DFT results

According to r2SCAN+SOC, the point defect Ga_Hg in ordered Cd0.75Hg0.25Te (#38) (1 out of 4) (remark: doubtful: it includes the strain energy of another functional's geometry) has a substitution energy E_sub of 0.22 eV.
According to HSE06, Zn substituting for Ga (site 2 of 5) in In2Ga5P4As3 (Cm) (1 in 10) (remark: doubtful: it includes the strain energy of another functional's geometry) has a substitution energy E_sub of 1.13 eV.
According to PBEsol+D3(BJ), the point defect As_N (site 3 of 3) in Al2Ga4N5P (#146) (1 out of 10) (remark: doubtful: it includes the strain energy of another functional's geometry) has a substitution energy E_sub of 2.60 eV.
According to r2SCAN+rVV10, the point defect Ta_Mo in GaMo2C MAX phase (#194) (1 out of 16) (remark: doubtful: it includes the strain energy of another functional's geometry) has a substitution energy E_sub of -0.85 eV.
At the r2SCAN level, Ti substituting for Nb in HfNbCS (P-6m2) (1 in 8) shows a substitution energy E_sub of -0.95 eV.
According to LDA, the point defect Sn_As (8-fold site) in Ag4Sr2SbAs3 (#21) (1 out of 9) (remark: doubtful: it includes the strain energy of another functional's geometry) has a substitution energy E_sub of 0.06 eV.
According to LDA, the point defect Ti_Ta in Al2Ta3C (#213) (1 out of 12) (remark: doubtful: it includes the strain energy of another functional's geometry) has a substitution energy E_sub of -0.42 eV.
At the r2SCAN level, the point defect Mo_Au in NiAs-type SnAu (1 out of 16) shows a substitution energy E_sub of 1.69 eV.
According to MS-B86bl, the point defect C_O (5-fold site) in AlYO3 (#62) (1 out of 24) (remark: doubtful: it includes the strain energy of another functional's geometry) has a substitution energy E_sub of 8.73 eV.
According to SCAN+rVV10, the point defect Al_Pb in NbTiPb2O6 (#225) (1 out of 8) (remark: doubtful: it includes the strain energy of another functional's geometry) has a substitution energy E_sub of 0.75 eV.
According to HSE06, the point defect Ni_Cu in Cu2SrO4 (#88) (1 out of 8) has a substitution energy E_sub of -1.33 eV.
At the r2SCAN level, the point defect P_N in Ti3CAsN (#164) (1 out of 8) shows a substitution energy E_sub of 2.70 eV.
According to r2SCAN, the point defect Si_Al in AlCoFe2 (#47) (1 out of 8) (remark: doubtful: it includes the strain energy of another functional's geometry) has a substitution energy E_sub of -0.24 eV.
At the PBEsol level, the point defect Al_Ga in GaIrCa2O6 (#12) (1 out of 4) shows a substitution energy E_sub of -3.08 eV.
At the PBEsol level, the point defect Mg_Ca in triclinic CaGe2O5 (1 out of 4) shows a substitution energy E_sub of 1.61 eV.
According to HSE06, the point defect K_Sr in V2SrO6 (#12) (1 out of 6) (remark: doubtful: it includes the strain energy of another functional's geometry) has a substitution energy E_sub of 5.61 eV.
According to BEEF-vdW, P substituting for As in ScAsTe (P4/nmm) (1 in 8) (remark: doubtful: it includes the strain energy of another functional's geometry) has a substitution energy E_sub of 0.11 eV.
At the r2SCAN+D3(BJ) level, Se substituting for Br in Y2O2BrI (P4mm) (1 in 4) shows a substitution energy E_sub of 2.57 eV.
At the PBEsol level, Bi substituting for Te (next to 1 Al) in LaAlTe2 (Pm) (1 in 12) shows a substitution energy E_sub of 1.71 eV.
At the PBEsol level, Mn substituting for Fe (site 1 of 2) in FeSi2 (Cmce) (1 in 8) shows a substitution energy E_sub of 0.56 eV.
At the PBEsol level, Si substituting for Ga (site 2 of 4) in In2Ga4P5As (P3m1) (1 in 16) (remark: doubtful) shows a substitution energy E_sub of 1.22 eV.
At the AM05 level, the point defect P_S (next to 2 Ca and 4 Ge) in Ca3GeS4 (#25) (1 out of 16) (remark: doubtful: it includes the strain energy of another functional's geometry) shows a substitution energy E_sub of 1.84 eV.
At the PBEsol+D3(BJ) level, the point defect Sb_Ge in GaCa5Ge2 (#140) (1 out of 8) (remark: doubtful: it includes the strain energy of another functional's geometry) shows a substitution energy E_sub of -0.48 eV.
At the r2SCAN+SOC level, the point defect Au_Ag in Al3Cu4Ag (#51) (1 out of 4) (remark: doubtful: it includes the strain energy of another functional's geometry) shows a substitution energy E_sub of -0.61 eV.
At the r2SCAN+SOC level, the point defect Bi_Te in stannite CdCu2SiTe4 (1 out of 16) (remark: doubtful: it includes the strain energy of another functional's geometry) shows a substitution energy E_sub of 1.31 eV.
At the rev-vdW-DF2 level, the point defect Si_Ge in GeSb2Te4 (#160) (1 out of 4) shows a substitution energy E_sub of 0.53 eV.
At the HSE06 level, the point defect Li_Cu in Al6Cu2Ru (#164) (1 out of 8) shows a substitution energy E_sub of 1.02 eV.
According to MACE-MPA-0 (machine-learned potential), the point defect Cl_Se (next to 3 Zr) in PtZrSe2Te2 (#156) (1 out of 8) (remark: doubtful: it includes the strain energy of another functional's geometry) has a substitution energy E_sub of -0.50 eV.
At the r2SCAN level, the point defect H_N (site 1 of 2) in Ta3CN2 (#187) (1 out of 16) shows a substitution energy E_sub of 4.13 eV.
At the HSE06 level, the point defect Pd_Si in Ti3SiO8 (#10) (1 out of 4) (remark: doubtful: it includes the strain energy of another functional's geometry) shows a substitution energy E_sub of 6.76 eV.
At the r2SCAN+SOC level, the point defect Hg_Au (4-fold site) in Zn4Au3PdBa2 (#115) (1 out of 12) (remark: doubtful: it includes the strain energy of another functional's geometry) shows a substitution energy E_sub of 0.54 eV.
According to r2SCAN, the point defect Ga_B in Pt2SrB (#153) (1 out of 9) has a substitution energy E_sub of -0.32 eV.